AlIn2As3 (I-4m2, #119)
functional: r2SCAN and r2SCAN+rVV10
electronic part of the relative permittivity (εel): 10.6
ionic dielectric constant ε_ion: 2.54
refractive index: 3.25
birefringence δ: 0.019
sub-gap reflectivity R: 0.280
αel: 28.5 Å³ per formula unit